Relaxed structures from a DFT study of Rh on Si's site at the Frank partial of vacancy type in Si (Fd-3m)

They can include metastable forms and reference structures, such as a clean host or a free molecule. Learned potentials proposed many of the starting structures, and made any amorphous part.

The defect in the dipole's cell (RhSi615, charge -1), relaxed in r2SCAN:
616
Lattice="21.269 -20.057 -2.2998 19.0102 20.057 1.6686 0 0 15.3992" pbc="T T T"
Si 34.014 -6.046 -0.56
Si 34.005 -3.645 -0.564
Si 29.542 -3.181 -0.559
Si 36.241 -2.79 -0.588
Si 36.203 -0.395 -0.596
Si 31.843 -7.06 -0.528
Si 29.322 -0.743 -0.497
Si 22.986 -13.392 -0.355
Si 23.022 -11.041 -0.363
Si 29.71 -10.609 -0.441
Si 25.249 -10.175 -0.394
Si 25.283 -7.819 -0.398
Si 20.755 -7.287 -0.361
Si 27.466 -6.829 -0.437
Si 20.76 -4.98 -0.364
Si 27.491 -4.466 -0.412
Si 16.359 -4.163 -0.353
Si 22.965 -4.205 -0.37
Si 18.637 -1.136 -0.391
Si 18.413 -17.28 -0.317
Si 20.69 -16.529 -0.332
Si 20.729 -14.179 -0.331
Si 16.192 -13.297 -0.288
Si 16.21 -10.938 -0.287
Si 18.491 -10.327 -0.325
Si 18.514 -8.009 -0.338
Si 14.028 -6.87 -0.293
Si 14.05 -4.537 -0.334
Si 22.871 -1.921 -0.333
Si 11.764 -9.698 -0.186
Si 11.737 -7.312 -0.159
Si 25.003 -1.115 -0.234
Si 24.894 1.157 -0.247
Si 7.358 -6.047 -0.079
Si 7.391 -3.631 -0.038
Si 9.663 -2.882 -0.045
Si 0.544 0.389 0.039
Si 27.155 1.469 -0.038
Si 2.799 -0.382 0.054
Si 7.31 0.436 0.136
Si 9.55 -0.35 0.245
Si 13.204 -1.364 1.263
Si 32.775 -0.429 1.342
Si 39.663 -0.381 1.322
Si 37.405 0.391 1.311
Si 30.574 0.54 1.266
Si 30.7 -6.336 1.403
Si 30.693 -3.907 1.381
Si 32.853 -2.871 1.364
Si 15.485 -1.138 1.415
Si 30.632 3.011 1.401
Si 32.896 3.712 1.398
Si 32.931 6.118 1.427
Si 26.363 -13.266 1.541
Si 26.392 -10.891 1.528
Si 28.573 -9.895 1.49
Si 28.6 -7.51 1.485
Si 24.141 -7.128 1.535
Si 24.17 -4.796 1.544
Si 26.347 -3.795 1.518
Si 19.673 -1.915 1.534
Si 15.461 1.127 1.512
Si 28.555 7.377 1.502
Si 28.526 9.76 1.527
Si 21.844 -17.29 1.59
Si 24.106 -16.495 1.578
Si 17.312 -14.121 1.629
Si 24.133 -14.133 1.567
Si 19.589 -13.421 1.6
Si 19.626 -11.081 1.596
Si 21.88 -10.313 1.567
Si 15.117 -10.08 1.646
Si 21.913 -7.978 1.559
Si 15.12 -7.736 1.627
Si 17.411 -7.231 1.589
Si 17.441 -4.934 1.572
Si 19.663 -4.22 1.562
Si 12.976 -3.648 1.59
Si 26.425 -1.472 1.591
Si 21.828 -1.153 1.578
Rh 28.249 0.112 1.588
Si 21.79 1.149 1.634
Si 17.572 1.946 1.579
Si 23.974 4.179 1.625
Si 26.27 4.595 1.618
Si 19.574 5.002 1.647
Si 26.268 6.923 1.599
Si 21.794 8.039 1.639
Si 21.802 10.358 1.645
Si 24.082 10.987 1.612
Si 24.092 13.348 1.627
Si 12.842 -10.626 1.723
Si 23.949 1.901 1.702
Si 17.374 4.224 1.664
Si 12.78 4.412 1.734
Si 19.556 7.309 1.664
Si 14.993 7.801 1.711
Si 15.019 10.162 1.722
Si 17.247 11.04 1.688
Si 17.269 13.394 1.696
Si 19.526 14.186 1.67
Si 19.547 16.537 1.684
Si 21.823 17.292 1.67
Si 8.416 -6.986 1.83
Si 10.662 -6.358 1.791
Si 10.669 -3.941 1.837
Si 12.804 6.79 1.754
Si 10.559 10.591 1.78
Si 3.968 -3.548 1.918
Si 6.241 -2.8 1.905
Si 10.696 3.138 1.933
Si 6.224 3.654 1.94
Si 6.236 6.047 1.914
Si 8.417 7.045 1.88
Si 6.187 -0.388 2.035
Si 3.944 0.405 1.99
Si 3.985 2.797 1.952
Si 10.573 0.673 2.228
Si 12.625 -0.118 3.13
Si 29.612 -0.79 3.238
Si 36.271 -0.394 3.228
Si 34.028 0.404 3.213
Si 31.85 -7.069 3.321
Si 34.022 -6.054 3.284
Si 34.022 -3.657 3.274
Si 36.255 -2.791 3.255
Si 34.009 2.827 3.306
Si 36.282 3.568 3.287
Si 29.71 -10.61 3.41
Si 27.473 -6.814 3.424
Si 27.509 -4.445 3.425
Si 29.614 -3.212 3.362
Si 16.493 -1.896 3.356
Si 18.642 -1.136 3.445
Si 14.247 1.582 3.43
Si 29.626 4.014 3.365
Si 29.63 6.421 3.406
Si 31.872 7.046 3.368
Si 18.422 -17.278 3.536
Si 20.696 -16.527 3.52
Si 20.733 -14.177 3.52
Si 22.989 -13.39 3.496
Si 23.025 -11.039 3.487
Si 18.485 -10.335 3.525
Si 25.253 -10.171 3.458
Si 18.511 -8.015 3.511
Si 25.29 -7.814 3.455
Si 20.752 -7.291 3.486
Si 20.759 -4.982 3.483
Si 14.05 -4.537 3.516
Si 16.359 -4.163 3.495
Si 22.963 -4.207 3.466
Si 22.897 -1.92 3.48
Si 25.042 -1.139 3.456
Si 18.598 1.164 3.499
Si 27.389 1.258 3.502
Si 20.748 1.93 3.542
Si 27.337 3.615 3.51
Si 22.892 4.956 3.547
Si 25.183 7.785 3.528
Si 25.174 10.128 3.529
Si 27.447 10.685 3.468
Si 16.18 -13.317 3.562
Si 16.202 -10.952 3.563
Si 14.028 -6.871 3.557
Si 25.06 1.125 3.59
Si 13.985 3.864 3.632
Si 20.676 4.237 3.562
Si 16.174 4.816 3.599
Si 16.164 7.143 3.625
Si 22.898 7.256 3.556
Si 18.39 7.993 3.594
Si 18.401 10.326 3.606
Si 20.655 11.1 3.576
Si 20.676 13.439 3.588
Si 16.12 14.136 3.625
Si 22.953 14.146 3.56
Si 16.132 16.501 3.628
Si 18.392 17.299 3.612
Si 11.763 -9.7 3.664
Si 11.736 -7.314 3.691
Si 11.666 7.483 3.693
Si 11.698 9.873 3.696
Si 13.875 10.881 3.653
Si 13.894 13.26 3.654
Si 7.357 -6.046 3.77
Si 7.389 -3.63 3.812
Si 9.662 -2.882 3.805
Si 9.558 6.313 3.804
Si 2.797 -0.381 3.903
Si 0.542 0.39 3.886
Si 7.362 2.871 3.868
Si 9.548 3.884 3.852
Si 7.307 0.437 3.987
Si 9.548 -0.349 4.095
Si 13.208 -1.365 5.111
Si 32.971 -0.445 5.136
Si 30.742 0.316 5.056
Si 32.909 -2.884 5.212
Si 39.672 -0.38 5.177
Si 37.42 0.393 5.167
Si 30.608 2.895 5.243
Si 32.871 3.658 5.246
Si 28.575 -9.897 5.343
Si 28.611 -7.512 5.337
Si 30.728 -6.368 5.27
Si 30.756 -3.959 5.254
Si 15.489 -1.137 5.26
Si 32.917 6.081 5.275
Si 28.559 7.37 5.346
Si 21.843 -17.291 5.445
Si 24.106 -16.496 5.43
Si 24.133 -14.133 5.419
Si 19.588 -13.423 5.45
Si 26.363 -13.267 5.393
Si 19.622 -11.084 5.445
Si 26.393 -10.892 5.379
Si 21.877 -10.317 5.416
Si 21.904 -7.983 5.409
Si 17.408 -7.234 5.437
Si 24.13 -7.139 5.384
Si 17.439 -4.936 5.42
Si 24.143 -4.81 5.389
Si 19.661 -4.221 5.407
Si 26.331 -3.859 5.369
Si 12.976 -3.648 5.439
Si 19.68 -1.915 5.367
Si 21.837 -1.153 5.395
Si 15.463 1.127 5.355
Si 21.81 1.148 5.449
Si 17.574 1.946 5.416
Si 26.277 4.549 5.429
Si 26.277 6.892 5.432
Si 28.525 9.755 5.376
Si 17.311 -14.123 5.48
Si 15.112 -10.086 5.495
Si 15.117 -7.741 5.476
Si 26.139 -1.557 5.462
Si 23.979 1.888 5.483
Si 17.374 4.223 5.51
Si 23.977 4.169 5.46
Si 19.573 5.002 5.489
Si 19.555 7.31 5.511
Si 21.792 8.04 5.483
Si 21.8 10.359 5.493
Si 17.246 11.041 5.537
Si 24.079 10.991 5.458
Si 17.269 13.394 5.544
Si 24.09 13.351 5.476
Si 19.525 14.188 5.519
Si 19.548 16.538 5.532
Si 21.823 17.293 5.519
Si 12.838 -10.635 5.57
Si 10.662 -6.358 5.64
Si 12.78 4.412 5.583
Si 12.803 6.79 5.603
Si 14.993 7.802 5.56
Si 15.019 10.162 5.571
Si 10.562 10.585 5.63
Si 8.415 -6.987 5.679
Si 10.669 -3.941 5.686
Si 27.769 0.16 5.7
Si 8.416 7.044 5.732
Si 3.965 -3.546 5.768
Si 6.24 -2.799 5.755
Si 3.937 0.404 5.844
Si 3.983 2.796 5.804
Si 10.696 3.138 5.782
Si 6.223 3.653 5.791
Si 6.235 6.046 5.764
Si 6.183 -0.388 5.887
Si 10.575 0.672 6.077
Si 29.688 -0.689 6.902
Si 12.629 -0.118 6.978
Si 34.032 -6.058 7.141
Si 34.042 -3.661 7.134
Si 29.589 -3.161 7.135
Si 36.27 -2.792 7.112
Si 36.295 -0.396 7.095
Si 34.065 0.403 7.077
Si 36.283 3.568 7.137
Si 31.866 -7.087 7.185
Si 16.501 -1.895 7.201
Si 34.013 2.821 7.157
Si 29.621 3.98 7.2
Si 29.625 6.402 7.247
Si 31.867 7.032 7.214
Si 22.987 -13.39 7.346
Si 23.023 -11.038 7.337
Si 29.713 -10.613 7.261
Si 25.253 -10.168 7.308
Si 25.289 -7.81 7.303
Si 20.742 -7.297 7.337
Si 27.478 -6.809 7.269
Si 20.745 -4.989 7.333
Si 27.511 -4.434 7.277
Si 16.359 -4.163 7.343
Si 22.946 -4.216 7.318
Si 22.796 -1.933 7.349
Si 18.652 -1.137 7.286
Si 18.601 1.163 7.332
Si 14.251 1.582 7.276
Si 27.447 10.683 7.315
Si 18.412 -17.279 7.392
Si 20.691 -16.529 7.373
Si 20.729 -14.178 7.372
Si 16.176 -13.32 7.412
Si 16.197 -10.957 7.413
Si 18.48 -10.34 7.374
Si 18.503 -8.02 7.361
Si 14.027 -6.872 7.406
Si 14.05 -4.538 7.365
Si 24.907 -1.115 7.379
Si 20.752 1.929 7.362
Si 27.317 3.686 7.378
Si 20.671 4.236 7.404
Si 16.175 4.815 7.447
Si 22.886 4.953 7.382
Si 22.898 7.254 7.396
Si 25.183 7.78 7.356
Si 18.389 7.994 7.442
Si 25.173 10.125 7.368
Si 20.653 11.101 7.424
Si 20.674 13.441 7.437
Si 22.951 14.149 7.41
Si 11.762 -9.703 7.511
Si 11.736 -7.315 7.539
Si 24.879 1.151 7.483
Si 13.986 3.863 7.48
Si 16.164 7.143 7.474
Si 11.667 7.482 7.544
Si 11.7 9.871 7.548
Si 18.4 10.327 7.455
Si 13.877 10.88 7.504
Si 13.898 13.259 7.505
Si 16.124 14.135 7.476
Si 16.137 16.5 7.477
Si 18.395 17.299 7.462
Si 7.357 -6.045 7.619
Si 27.157 1.383 7.599
Si 7.389 -3.629 7.661
Si 9.662 -2.881 7.654
Si 0.533 0.389 7.75
Si 7.363 2.871 7.718
Si 9.549 3.883 7.702
Si 9.559 6.312 7.654
Si 2.79 -0.381 7.761
Si 7.308 0.436 7.837
Si 9.55 -0.349 7.945
Si 30.693 0.358 8.88
Si 32.894 -2.868 9.05
Si 13.217 -1.364 8.959
Si 32.926 -0.427 8.972
Si 39.656 -0.38 9.046
Si 37.395 0.392 9.049
Si 30.716 -6.333 9.098
Si 30.721 -3.899 9.065
Si 15.499 -1.137 9.109
Si 30.597 2.912 9.1
Si 32.866 3.657 9.095
Si 32.912 6.079 9.125
Si 26.364 -13.265 9.242
Si 26.393 -10.889 9.227
Si 28.575 -9.893 9.19
Si 28.611 -7.504 9.183
Si 24.125 -7.143 9.233
Si 24.13 -4.815 9.239
Si 26.317 -3.868 9.217
Si 19.647 -1.918 9.234
Si 15.469 1.128 9.199
Si 28.554 7.365 9.19
Si 28.524 9.753 9.222
Si 21.844 -17.291 9.294
Si 24.107 -16.495 9.279
Si 17.301 -14.129 9.331
Si 24.133 -14.132 9.268
Si 19.581 -13.428 9.3
Si 19.618 -11.087 9.295
Si 21.873 -10.32 9.266
Si 15.109 -10.088 9.345
Si 21.898 -7.987 9.258
Si 15.113 -7.743 9.326
Si 17.404 -7.237 9.288
Si 17.433 -4.939 9.271
Si 19.653 -4.224 9.26
Si 12.978 -3.646 9.288
Si 26.075 -1.576 9.329
Si 21.793 -1.149 9.277
Si 21.717 1.152 9.318
Si 17.582 1.945 9.258
Si 23.947 4.194 9.316
Si 26.243 4.603 9.283
Si 19.572 5.001 9.337
Si 26.261 6.931 9.28
Si 21.793 8.038 9.328
Si 21.8 10.358 9.339
Si 24.079 10.99 9.302
Si 24.09 13.351 9.322
Si 12.836 -10.635 9.42
Si 23.855 1.921 9.378
Si 17.374 4.222 9.358
Si 12.783 4.41 9.433
Si 19.555 7.309 9.358
Si 14.995 7.801 9.411
Si 15.02 10.162 9.423
Si 17.247 11.041 9.389
Si 17.269 13.395 9.397
Si 19.525 14.187 9.371
Si 19.546 16.539 9.385
Si 21.821 17.293 9.372
Si 8.417 -6.985 9.526
Si 10.663 -6.357 9.489
Si 10.671 -3.939 9.535
Si 12.805 6.788 9.454
Si 10.569 10.573 9.49
Si 3.966 -3.549 9.619
Si 6.24 -2.801 9.605
Si 27.693 0.123 9.588
Si 10.699 3.137 9.632
Si 6.224 3.653 9.641
Si 6.236 6.045 9.615
Si 8.418 7.042 9.583
Si 6.184 -0.389 9.737
Si 3.939 0.404 9.695
Si 3.984 2.796 9.654
Si 10.581 0.671 9.926
Si 29.634 -0.673 10.742
Si 12.636 -0.116 10.827
Si 31.85 -7.065 11.022
Si 34.02 -6.047 10.991
Si 34.014 -3.646 10.985
Si 29.571 -3.15 10.978
Si 36.248 -2.789 10.965
Si 36.216 -0.394 10.971
Si 33.943 0.398 10.97
Si 33.985 2.818 11.017
Si 36.266 3.561 10.991
Si 29.713 -10.613 11.107
Si 27.475 -6.809 11.116
Si 27.503 -4.431 11.126
Si 16.492 -1.895 11.061
Si 14.262 1.582 11.126
Si 29.602 3.993 11.054
Si 29.618 6.411 11.098
Si 31.861 7.032 11.063
Si 18.411 -17.281 11.239
Si 20.69 -16.53 11.22
Si 20.728 -14.179 11.22
Si 22.987 -13.39 11.195
Si 23.023 -11.038 11.186
Si 18.477 -10.341 11.224
Si 25.252 -10.168 11.156
Si 18.501 -8.022 11.211
Si 25.287 -7.81 11.151
Si 20.741 -7.299 11.187
Si 20.742 -4.991 11.184
Si 14.05 -4.537 11.215
Si 16.358 -4.163 11.196
Si 22.942 -4.218 11.174
Si 22.784 -1.936 11.217
Si 18.64 -1.136 11.158
Si 18.569 1.164 11.197
Si 20.708 1.936 11.242
Si 27.291 3.736 11.209
Si 22.873 4.967 11.246
Si 25.173 7.8 11.212
Si 25.17 10.139 11.219
Si 27.446 10.686 11.162
Si 16.168 -13.323 11.262
Si 16.194 -10.958 11.263
Si 14.027 -6.87 11.256
Si 24.894 -1.116 11.263
Si 24.81 1.151 11.329
Si 13.988 3.862 11.331
Si 20.66 4.242 11.26
Si 16.178 4.813 11.298
Si 16.166 7.141 11.325
Si 22.89 7.266 11.251
Si 18.393 7.991 11.293
Si 18.402 10.325 11.306
Si 20.656 11.097 11.274
Si 20.675 13.438 11.288
Si 16.124 14.136 11.331
Si 22.953 14.145 11.26
Si 16.137 16.501 11.338
Si 18.395 17.299 11.319
Si 11.762 -9.699 11.361
Si 11.736 -7.312 11.389
Si 27.076 1.446 11.386
Si 11.67 7.476 11.397
Si 11.706 9.863 11.404
Si 13.879 10.88 11.359
Si 13.899 13.259 11.363
Si 7.358 -6.047 11.469
Si 7.391 -3.631 11.511
Si 9.664 -2.882 11.504
Si 9.561 6.309 11.504
Si 2.793 -0.383 11.612
Si 0.536 0.389 11.603
Si 7.364 2.87 11.568
Si 9.551 3.881 11.552
Si 7.311 0.436 11.685
Si 9.552 -0.35 11.793
Si 13.208 -1.363 12.812
Si 30.703 -6.333 12.945
Si 30.697 -3.903 12.918
Si 32.857 -2.87 12.911
Si 32.742 -0.431 12.886
Si 39.647 -0.382 12.889
Si 30.406 0.378 12.855
Si 37.38 0.39 12.891
Si 28.574 -9.897 13.035
Si 28.605 -7.512 13.03
Si 15.489 -1.137 12.965
Si 30.545 2.935 12.977
Si 32.837 3.653 12.952
Si 32.899 6.078 12.977
Si 28.55 7.378 13.041
Si 21.844 -17.291 13.141
Si 24.107 -16.495 13.127
Si 24.133 -14.133 13.116
Si 19.584 -13.425 13.148
Si 26.363 -13.266 13.09
Si 19.621 -11.084 13.144
Si 26.392 -10.891 13.076
Si 21.876 -10.316 13.115
Si 21.905 -7.981 13.107
Si 17.408 -7.233 13.139
Si 24.133 -7.134 13.082
Si 17.437 -4.935 13.122
Si 24.143 -4.801 13.09
Si 19.659 -4.222 13.114
Si 26.336 -3.846 13.074
Si 12.977 -3.647 13.139
Si 19.66 -1.916 13.096
Si 15.464 1.128 13.063
Si 17.576 1.945 13.131
Si 26.237 4.621 13.141
Si 26.257 6.943 13.128
Si 28.523 9.761 13.071
Si 17.304 -14.125 13.178
Si 15.114 -10.081 13.195
Si 15.117 -7.737 13.176
Si 26.131 -1.537 13.185
Si 21.81 -1.148 13.153
Si 21.716 1.153 13.176
Si 17.373 4.223 13.213
Si 23.947 4.195 13.168
Si 19.572 5.002 13.197
Si 19.555 7.31 13.213
Si 21.793 8.04 13.188
Si 21.801 10.359 13.194
Si 17.249 11.039 13.239
Si 24.081 10.989 13.159
Si 24.091 13.349 13.176
Si 17.271 13.393 13.249
Si 19.527 14.186 13.222
Si 19.548 16.537 13.238
Si 21.823 17.291 13.223
Si 12.84 -10.625 13.269
Si 10.663 -6.358 13.34
Si 23.852 1.921 13.251
Si 12.784 4.408 13.284
Si 12.807 6.785 13.306
Si 14.996 7.799 13.261
Si 15.022 10.161 13.275
Si 10.562 10.586 13.33
Si 8.417 -6.987 13.378
Si 10.67 -3.941 13.386
Si 27.619 0.328 13.397
Si 8.418 7.042 13.429
Si 3.969 -3.55 13.469
Si 6.243 -2.801 13.455
Si 3.946 0.404 13.541
Si 3.985 2.796 13.503
Si 10.698 3.136 13.483
Si 6.225 3.653 13.489
Si 6.236 6.046 13.463
Si 6.189 -0.389 13.585
Si 10.575 0.672 13.776
Si 12.627 -0.118 14.68
Si 33.92 0.396 14.81
Si 36.268 3.563 14.834
Si 16.49 -1.895 14.911
Si 33.987 2.823 14.861
Si 29.588 4.034 14.917
Si 31.865 7.047 14.914
Si 14.25 1.581 14.982
Si 29.618 6.437 14.95
Si 27.447 10.684 15.016
Si 18.59 1.164 15.06
Si 20.737 1.932 15.115
Si 27.28 3.742 15.058
Si 20.67 4.239 15.116
Si 22.886 4.96 15.108
Si 22.896 7.26 15.108
Si 25.181 7.787 15.077
Si 18.391 7.992 15.146
Si 25.173 10.129 15.076
Si 20.656 11.098 15.127
Si 20.677 13.438 15.139
Si 22.954 14.145 15.112
Si 13.986 3.862 15.183
Si 16.176 4.814 15.151
Si 16.166 7.141 15.176
Si 11.667 7.483 15.243
Si 11.699 9.874 15.248
Si 18.403 10.325 15.157
Si 13.875 10.883 15.205
Si 13.892 13.264 15.21
Si 16.119 14.136 15.178
Si 16.128 16.502 15.185
Si 18.388 17.298 15.166
Si 7.364 2.871 15.417
Si 9.55 3.883 15.401
Si 9.56 6.313 15.354
